Computed values

CuAu-ordered GaAs₀.₅Sb₀.₅
functional: PBEsol+D3(BJ)+SOC
bulk modulus B0: 64 GPa

WSeO₆ in P4/mmm, no. 123
functional: PET-OMAD-S (machine-learned potential)
bulk modulus B0: 160 GPa

ordered Cd₀.₂Zn₀.₈S in I4̄m2, no. 119
functional: MACE-MPA-0 (machine-learned potential)
bulk modulus B0: 66 GPa

Pb₂CdSeTe₂ in P3m1, no. 156, at 3 GPa
functional: r2SCAN+D3(BJ)
bulk modulus B0: 66 GPa

L12 TiZn3 in Pm-3m
functional: GGA-PBE
bulk modulus B0: 100 GPa

LiIrIn₂ in Fm3̄m, no. 225
functional: GGA-PBE
bulk modulus B0: 103 GPa

zinc-blende Si₀.₅Ge₀.₅
functional: GGA-PBE
bulk modulus B0: 69 GPa

Cr3CuZn4 in Im-3m
functional: PET-OMat-S (machine-learned potential)
bulk modulus B0: 93 GPa

barium iron tantalate (Ba₂FeTaO₆) in P4/mmm, no. 123
functional: CHGNet 0.3.0 (machine-learned potential)
remark: not the ground state
bulk modulus B0: 126 GPa

rock-salt zirconium carbide
functional: LDA
bulk modulus B0: 254 GPa
expt.: bulk modulus = 223 GPa (rock salt, single crystal, from measured single-crystal elastic constants)

Mg₆Zn₂GaN in P4/mmm, no. 123
functional: PET-OMat-S (machine-learned potential)
bulk modulus B0: 41 GPa

Fe₃Ni in Pm3̄m, no. 221, constrained to the Fe₃Pd lattice
functional: SevenNet-l3i5 (machine-learned potential)
bulk modulus B0: 87 GPa